{"formula": "(111) slab in vacuum with 8 cation layers cleaved from bulk cubic HfO2 (space group P-43m)", "case": "no adsorbates, symmetry imposed", "xc": "r²SCAN+rVV10", "remark": "not checked against measurements; keeps its phase only while its symmetry is held", "⟨d_bond⟩ in cation layer 1 from the higher-E_vac face [Å]": 2.167, "⟨d_bond⟩ in cation layer 2 from the higher-E_vac face [Å]": 2.160, "⟨d_bond⟩ in cation layer 3 from the higher-E_vac face [Å]": 2.162, "⟨d_bond⟩ in cation layer 4 from the higher-E_vac face [Å]": 2.161, "⟨d_bond⟩ in cation layer 5 from the higher-E_vac face [Å]": 2.161, "⟨d_bond⟩ in cation layer 6 from the higher-E_vac face [Å]": 2.163}